{"formula": "Ga-site Cu near the a-Al2O3/a-InGa3Zn2O8 interface", "case": "within a-InGa3Zn2O8, 0.4 Å beyond interface 1, first shell of 4 O", "xc": "hybrid DFT (HSE06)", "remark": "one site in one model; this method missed its lab check", "isotropic hyperfine coupling constant A_iso of the 63Cu nucleus with the most spin density, charge state +1 [MHz]": -380.0}